formula & space group & system & method & remark & result \\
\hline
NaCdI3 & C2/m & on the lattice of AgCdI3 & rVV10 & without LO-TO splitting & highest zone-center phonon frequency 221 cm⁻¹ \\
Zr2TaNbGe2 & Immm & - & HSE & - & lowest optical phonon at the zone centre (negative if imaginary) 121.1 cm⁻¹ \\